Calculated properties

[r²SCAN+rVV10] CmPSe4 (P-1): conduction-band effective mass = 0.84 m_0
[r2SCAN] monoclinic Rb5IO6 (C2/m): conduction-band effective mass = 0.48 m_0
[r²SCAN+rVV10] orthorhombic La2BaTe4 (Pnma): conduction-band effective mass = 0.57 m_0
[r2SCAN] hexagonal PdBaKH3 (P6_3/mmc): conduction-band effective mass = 0.73 m_0
[r2SCAN] monoclinic WCeO5 (C2/c): conduction-band effective mass = 2.00 m_0
[r²SCAN+rVV10] Ca4HgBr8 (C2/m): conduction-band effective mass = 1.10 m_0
[r²SCAN+rVV10] Cs2LiGaCl6 (P-3m1): conduction-band effective mass = 0.94 m_0
[r²SCAN+rVV10] orthorhombic aluminum oxide bromide (AlOBr) (Pca2_1): conduction-band effective mass = 0.42 m_0
[r²SCAN+rVV10] rhombohedral PbAg2SrBr6 (R-3): conduction-band effective mass = 0.72 m_0
[r2SCAN] triclinic IrBiAc2O8 (P-1): conduction-band effective mass = 27.00 m_0
[r2SCAN] orthorhombic WTbB4 (Pbam): conduction-band effective mass = 0.50 m_0
[r2SCAN] Ba2Ta6O15(TeO3)2 (C2/m): conduction-band effective mass = 1.00 m_0
[r²SCAN+rVV10] LiAgHg2Br6 (R-3): conduction-band effective mass = 0.35 m_0
[r2SCAN] monoclinic barium metatitanate (BaTiO3) (C2/c): conduction-band effective mass = 15.00 m_0; vs measured: BaTiO3 (P4mm): electron mass = 6.5 m_e
[r2SCAN] monoclinic ZrSrSi2O7 (P2_1/c): conduction-band effective mass = 8.10 m_0
[r²SCAN+rVV10] monoclinic NpPbK2Se4 (P2/m): conduction-band effective mass = 13.00 m_0